First-principles data

formula & space group & system & method & remark & result & experiment \\
\hline
NaCrS$_{2}$ & R-3m & Cl dopant on a S site, under -3% of biaxial strain in the (0001) plane, 1 in 14 & WC & doubtful: it includes the strain energy of another functional's geometry & substitutional energy 0.39 eV & - \\
(10-10) HgSe surface & P3$_{2}$21 & 8.7 Å film & HSE06@PBE & - & theoretical lowest direct bandgap 1.881 eV & bulk HgSe (F-43m): band gap 0.0 eV (zero-gap material) \\
(11-20) HfMoC surface & P3m1 & 6.3 Å film & DFT (PBE) & - & density of states within about 0.2 eV of the Fermi energy 0.723 states/eV per atom & - \\
alpha-SnO & P4/nmm & sheet, 4 layers & PBE+D3(BJ) & - & valence band maximum below the vacuum level 4.20 eV & SnO (P4/nmm): ionisation energy 4.65 eV (film, p-type, measured in air, photoelectron spectroscopy in air) \\